Simulation summary

thermal ALD of TiSi2 on Si-terminated C54-TiSi2(111) from Ti(N(CH3)2)2Cl2, then Si3H8, doses: 10 Pa for 2 s then 100 Pa for 10 s, with 5 s purges by a mean-field microkinetic model on rev-vdW-DF2 (worse than guessing on published processes) (remark: this model missed its lab check; growth from the precursor alone may be false; the model has no sink for the precursor's carbon, so any that stays limits growth; some by-products' volatility is assumed; saturation is unsure, as dense layers rebuild the surface; no growth of TiSi2, with solid SiC favoured; that may be false, as this functional puts deposition too far uphill) -> net per-cycle Si growth at 100 °C 0.00 atoms/nm², net per-cycle Ti growth at 100 °C 0.00 atoms/nm², net per-cycle Si growth at 200 °C 0.00 atoms/nm², net per-cycle Ti growth at 200 °C 0.00 atoms/nm²
thermal ALD of WSi2 on Si-terminated tetragonal WSi2(112) from WCl6, then SiH4, doses: 10 Pa for 2 s then 100 Pa for 10 s, with 5 s purges by a mean-field microkinetic model on r2SCAN+rVV10//rev-vdW-DF2 (worse than guessing on published processes) (remark: this model missed its lab check; some by-products' volatility is assumed; saturation is unsure, as dense layers rebuild the surface; no growth of WSi2, with solid WCl2 favoured; that may be false, as this functional puts deposition too far uphill; not yet steady) -> net per-cycle Si growth at 100 °C -0.12 atoms/nm², net per-cycle W growth at 100 °C 0.00 atoms/nm²
TaCl5/SiHCl3/H2 thermal ALD of TaSi2 (dosed in that order) on Si-terminated TaSi2(10-12), doses: 10 Pa for 2 s then 100 Pa for 10 s then 100 Pa for 10 s, with 5 s purges by a mean-field microkinetic model on optB88-vdW//rev-vdW-DF2 (worse than guessing on published processes) (remark: this model missed its lab check; some by-products' volatility is assumed; saturation is unsure, as dense layers rebuild the surface; etching; that may be false, as this functional puts deposition too far uphill; the amount may depend on the film's assumed reach) -> net per-cycle Si growth at 400 °C -5.5 atoms/nm², net per-cycle Ta growth at 400 °C -2.8 atoms/nm²